First-principles data

Task: estimate the RPBE//r²SCAN+rVV10 result for the reaction O-BMe2* + NH3 → O-BMe(NH2)* + CH4 (co-reactant's ligand exchange; following O-H* + BMe3 → O-BMe2* + CH4; the grafted B is bonded to one O of the surface) on α-cristobalite SiO2(101) with 4.9 single silanols per nm² (1.63 nm² cell) (remark: r2SCAN+rVV10 missed its lab check on barriers).
Answer: E(TS) − E(adsorbed reactants) 1.61 eV, relative energy of the TS (separated reactants = 0) 1.10 eV and E(TS) − E(adsorbed products) 2.26 eV

Task: estimate the r²SCAN+rVV10 result for the reaction O-H* + AlCl3 → O-AlCl2* + HCl (first ligand exchange) on hydroxylated monoclinic ZrO2(-111), with 4.5 bridging OH per nm² (1.33 nm² cell) (remark: this method missed its lab check on barriers; no saddle was found).
Answer: E(TS) − E(adsorbed reactants) 1.56 eV

Task: estimate the r²SCAN+rVV10 result for the etch step (*Ge)(*GeH)2Ge(OCH3) + HF(g) → (*Ge)(*GeH)GeF(OCH3) + *GeH2 (HF breaking the Ge-Ge chain bond) on Ge(110) surface with each topmost Ge atom bonded to one H atom (1.36 nm² cell) (remark: this method missed its lab check on barriers).
Answer: E(TS) − E(adsorbed reactants) 2.14 eV, relative TS energy (separated reactants = 0) 1.63 eV and backward barrier 1.11 eV

Q: What does rev-vdW-DF2//r²SCAN+rVV10 give for the etch step (*N)SiF3 + HF(g) → *NH + SiF4(g) (HF breaking the last Si-N back bond; once the site has reacted with 2 HF) on β-Si3N4(0001) with 6.0 × 10¹⁴ F/cm² and 6.0 × 10¹⁴ NH/cm² (1.50 nm² cell) (remark: r2SCAN+rVV10 missed its lab check on barriers)?
A: The E(TS) − E(adsorbed reactants) is 1.07 eV, the relative TS energy (separated reactants = 0) is 0.77 eV and the E(TS) − E(adsorbed products) is 1.76 eV.

Task: estimate the PBE0-D3(BJ) on r²SCAN+rVV10 geometries result for the reaction Hf-O + CH3OH → Hf-OCH3 + H-O of one molecule with one Hf-O bond in amorphous-phase HfSiO4 (at the bond with the lowest transition state found) (remark: barely checked against measurements; a learned potential made the glass; probably about 0.2 eV too low, to judge by coupled cluster on molecules; the search is unsure in glasses with a metal; includes the molecule's move from another atom, where it may react more easily).
Answer: barrier height from the molecule's lowest-energy configuration adjacent to the bond 0.41 eV

Task: estimate the RPBE//r²SCAN+rVV10 result for the etch step (*Si)SiCl3 + H2O(g) → *SiH + SiCl3(OH)(g) (H2O breaking the last Si-Si back bond; once the site has reacted with 2 Cl2) on Si(100)(2×1) with two Cl atoms per dimer (one on each Si) (1.18 nm² cell) (remark: r2SCAN+rVV10 missed its lab check on barriers; includes the strain of a crowded layer; the saddle covers only part of the step; the saddle may be that of another motion).
Answer: E(TS) − E(adsorbed reactants) 0.29 eV, relative TS energy (separated reactants = 0) 0.77 eV and overall barrier height (greatest energy of any state above any preceding one, desorption steps included) 0.77 eV

Task: estimate the RPBE//r²SCAN+rVV10 result for the ligand transfer F* + SiCl4 → Cl* + SiFCl3, which hands Cl to a top Ga atom (originally bonded to 5 F; already with 2 Cl in place of as many F) on GaF3(01-12) at its fivefold site (2.01 nm² cell) (remark: r2SCAN+rVV10 missed its lab check on barriers; a higher saddle may lie on the way; other bonds change too).
Answer: E_a from an intermediate 0.89 eV, transition-state energy vs. reactants at infinite separation 1.15 eV, reverse reaction barrier with the products still adsorbed 0.94 eV and overall barrier height with desorption, max(E_j − E_i) for state j after state i 1.15 eV

Q: What does HSE06-D3(BJ)//r²SCAN+rVV10 give for the etch step *Ga + *OH + HI(g) → *Ga-I + H2O(g) (HI turning OH into H2O) on beta-Ga2O3(010) bearing 5.8 terminal OH/nm² and 5.8 bridging OH/nm² (1.37 nm² cell) (remark: not checked against measurements; a barrierless path may exist; a higher saddle may lie on the way; the saddle covers only a later part of the step)?
A: The reaction barrier relative to the initial structure of the pathway is 0.26 eV and the relative TS energy (separated reactants = 0) is -1.10 eV.

Q: What does PBE0-D3(BJ) on r²SCAN+rVV10 geometries give for the reaction Sn-O + NH3 → Sn-NH2 + H-O of one molecule with one Sn-O bond in amorphous-phase ZnSnO3 (at one 2.04 Å bond picked as typical, with the attacked Sn bonded to 6 O, and the leaving O to 2 Sn and 1 Zn at angles of 127° and 128° to the bond) (remark: barely checked against measurements; a learned potential made the glass; other bonds change too; probably about 0.2 eV too low, to judge by coupled cluster on molecules; the search is unsure in glasses with a metal; includes the molecule's move from another atom, where it may react more easily; a higher saddle may lie on the way)?
A: The barrier height from the molecule's lowest-energy configuration adjacent to the bond is 1.19 eV.

Q: What does HSE06-D3(BJ)//r²SCAN+rVV10 give for the reaction Br* + H* → HBr(g) (recombinative desorption) at facing atoms of two dimer rows (Ge-Br and Sn-H) on clean Ge(001)-(2×1) apart from the reaction site (2.56 nm² cell) (remark: r2SCAN+rVV10 missed its lab check on barriers)?
A: The activation barrier is 0.97 eV, the reverse activation barrier measured from the adsorbed final state is 0.04 eV and the overall kinetic barrier for reaction and desorption (largest cumulative climb between any state and a later one) is 1.42 eV.

Q: What does RPBE//r²SCAN+rVV10 give for the ligand transfer F* + BCl3 → Cl* + BFCl2, which hands Cl to a top Al atom (originally bonded to 3 N and 3 F) on AlN(0001) with F:Al(top) = 3:4 (1.33 nm² cell) (remark: r2SCAN+rVV10 missed its lab check on barriers; a higher saddle may lie on the way; the polar slab has an unscreened field)?
A: The forward activation barrier starting from the adsorbed reactant is 0.61 eV, the transition-state energy vs. reactants at infinite separation is -0.10 eV and the reverse reaction barrier with the products still adsorbed is 0.58 eV.

Q: What does RPBE//r²SCAN+rVV10 give for the etch step *AsH + HBr(g) → Br (on 1 In) + *AsH-H (HBr splitting its H-Br bond; once the site has reacted with 1 HBr) on bare (110) surface of In0.5Ga0.5As (1.46 nm² cell) (remark: not checked against measurements; a barrierless path may exist; a lower path may exist; the alloy is an ordered stand-in)?
A: The E(TS) − E(adsorbed reactants) is 0.78 eV, the relative TS energy (separated reactants = 0) is 0.64 eV and the backward barrier is 0.57 eV.

Task: estimate the r²SCAN+rVV10 result for the reaction O-H* + GeBr4 → O-GeBr3* + HBr (first ligand exchange) on hydroxylated monoclinic-phase HfO2(-111) at 2.3 terminal plus 2.3 bridging OH per nm² (1.31 nm² cell) (remark: this method missed its lab check on barriers; other bonds change too).
Answer: E_a from an intermediate 0.80 eV, relative energy of the TS (separated reactants = 0) -0.56 eV, reverse barrier from an intermediate 1.10 eV and overall kinetic barrier (largest E_later − E_earlier over all pairs of states, counting desorption) 1.31 eV

Q: What does r²SCAN+rVV10 give for the ligand transfer F* + Si(CH3)3(NMe2) → NMe2* + SiF(CH3)3, which hands NMe2 to a top Al atom (originally bonded to 2 O and 2 F) on F-terminated α-Al2O3(0001) (10.2 F/nm²) (1.37 nm² cell) (remark: this method missed its lab check on barriers; the starting site has a lower form)?
A: The forward activation barrier starting from the adsorbed reactant is 1.24 eV, the transition-state energy vs. reactants at infinite separation is -0.42 eV, the reverse reaction barrier with the products still adsorbed is 0.22 eV and the overall barrier height with desorption, max(E_j − E_i) for state j after state i is 1.37 eV.

Q: What does RPBE//r²SCAN+rVV10 give for the ligand transfer O* + BBr3 → O-BBr2* + Br*, which hands Br to a top Mg atom (originally bonded to 5 O) on bare MgO(100) surface (1.41 nm² cell) (remark: not checked against measurements; the ligand ends on another atom; the saddle may be that of another motion)?
A: The forward activation barrier starting from the adsorbed reactant is 0.58 eV, the transition-state energy vs. reactants at infinite separation is -0.55 eV and the barrier height for the reverse reaction is 0.08 eV.

Q: What does HSE06-D3(BJ)//r²SCAN+rVV10 give for the etch step (*Ge)(*Si)(*SiH)Ge(OH) + H2O(g) + H2O(g) → (*Ge)(*Si)Ge(OH)2 + *SiH2 + H2O(g) (H2O breaking the Ge-Si dimer bond, with a second H2O as the proton's relay) on Si0.5Ge0.5(100)-(2×1), with one H on each dimer atom (at the Ge that starts bonded to O at 1.81, Si at 2.40, Si at 2.48 and Ge at 2.45 Å, whose 2.48 Å bond breaks, 1.22 nm² cell) (remark: r2SCAN+rVV10 missed its lab check on barriers; a higher saddle may lie on the way; a lower path may exist; one random arrangement of the alloy; the saddle covers only part of the step)?
A: The E(TS) − E(adsorbed reactants) is 1.51 eV, the relative TS energy (separated reactants = 0) is 0.60 eV and the E(TS) − E(adsorbed products) is 1.24 eV.